When Mn3AsS2 in Cmcm is calculated with r²SCAN, the calculated bandgap energy is 0.00 eV.
We ran r²SCAN on BaInSn in P-6m2 and found that its calculated bandgap energy is 0.00 eV.
We ran HSE06 on KPt2ScS6 in P-31m and found that its calculated bandgap energy is 2.44 eV.
We ran PBEsol on ScHf2TiN5 in Cm and found that its calculated bandgap energy is 0.89 eV.
When Be3B8 in P-43m (non-spin-polarized) is calculated with PBE, the calculated bandgap energy is 0.00 eV.
We ran HSE06 on RbK5S3 in Imm2 and found that its calculated bandgap energy is 3.20 eV.
We ran DD-RSH-CAM on magnesium fluosilicate (MgSiF6) in Fm-3m and found that its calculated bandgap energy is 15.36 eV.
We ran HSE06+D3 on K4NbS2F3 in R3m and found that its calculated bandgap energy is 1.30 eV.
We ran r²SCAN on Hf2CoAl3 in R-3m and found that its calculated bandgap energy is 0.00 eV.
We ran r²SCAN on thulium mononitride (TmN) in Fm-3m (remark: 4f levels left out) and found that its calculated bandgap energy is 0.51 eV.
When HgAu2SnSe4 in I222 is calculated with HSE06, the calculated bandgap energy is 1.39 eV.
We ran HSE06 on Gd2OSe2 in Pnma and found that its calculated bandgap energy is 2.45 eV.
When Rb8(O2)Br6 in I4/mmm is calculated with HSE06, the calculated bandgap energy is 3.05 eV.
We ran HSE06 on LuAlO3 in R-3 and found that its calculated bandgap energy is 6.26 eV.
We ran DD-r2SCANH with spin-orbit coupling on Sr2PCl in R-3m and found that its calculated bandgap energy is 2.84 eV.
When FrCaI3 in Pnma is calculated with HSE06, the calculated bandgap energy is 4.93 eV.